How well do first-principles methods describe Ca2SiO4 (P63mc)?

Density: calculated: GGA-PBEsol 2.979 g/cm³; r²SCAN 2.958 g/cm³ | lab: 3.053 g/cm³ (α, single crystal, single-crystal diffraction)
Lattice constant c: calculated: r²SCAN 7.513 Å; GGA-PBEsol 7.497 Å | lab: 7.23 Å (α, single crystal, single-crystal diffraction); 7.023 Å (α)
Lattice constant a: calculated: GGA-PBEsol 5.438 Å; r²SCAN 5.452 Å | lab: 5.47 Å (α, single crystal, single-crystal diffraction); 5.419 Å (α)